r²SCAN+rVV10 predicts that the (110) surface plane of La3Pt3Bi4 [I-43d, no. 220] (top layer a half layer of Bi, then LaPt) has a work function Φ of 3.90 eV.
r²SCAN predicts that the (111) surface plane of C15 LaMg2 [Fd-3m, no. 227] (top layer La, then Mg) has a work function Φ of 3.05 eV.
r²SCAN gives the (10-11) surface plane of Ti3Al [P63/mmc, no. 194] (top layer TiAl, then 2 Ti) a work function Φ of 4.01 eV.
r²SCAN+rVV10 predicts that the (010) surface plane of Cu2SnTe3 [Imm2, no. 44] (top layer Te, then Cu) has a work function Φ of 4.55 eV.
r²SCAN gives the (100) surface plane of ScV2Ga4 [I4/mmm, no. 139] (top layer 2 Ga, then ScV2) a work function Φ of 4.56 eV.
r²SCAN gives the (111) surface plane of L12 HfAl3 (top layer HfAl3, then HfAl3) a work function Φ of 4.40 eV.
r²SCAN predicts that the (11-20) surface plane of Y3Mg3Ir2Ag [P-62m, no. 189] (top layer a half layer of Mg, then 2 Y) has a work function Φ of 2.91 eV.
r²SCAN gives the (001) surface plane of Ca2Pt2Ga3Sn [Cm, no. 8] (top layer Sn, then CaPt) a work function Φ of 4.31 eV.
r²SCAN predicts that the (110) surface plane of LaSn2 [Cmmm, no. 65] (top layer Sn, then Sn and La) has a work function Φ of 4.17 eV.
r²SCAN gives the (101) surface plane of Sc5BSe4 [I4/m, no. 87] (top layer Sc, then Se) a work function Φ of 2.93 eV.
r²SCAN predicts that the (111) surface of HoS [Fm-3m] (ending in Ho over S) has a work function Φ of 3.89 eV.
r²SCAN gives the (111) surface plane of V2MoFe [Fm-3m, no. 225] (top layer Fe, then V) a work function Φ of 4.16 eV.
r²SCAN predicts that the (100) surface plane of Ta4Rh5 [I4/mmm, no. 139] (top layer a half layer of Ta2Rh, then 2 Rh) has a work function Φ of 4.26 eV.
r²SCAN gives the (10-11) surface plane of Rh3PdIn4 [R-3m, no. 166] (top layer Pd, then In) a work function Φ of 4.29 eV.
r²SCAN predicts that the (100) surface plane of MgNbPd6 [P4/mmm, no. 123] (top layer MgNbPd2, then 4 Pd) has a work function Φ of 4.46 eV.
r²SCAN predicts that the (210) surface plane of Mg2Rh5GeB2 [P4/mbm, no. 127] (top layer Rh2B2, then Rh) has a work function Φ of 4.88 eV.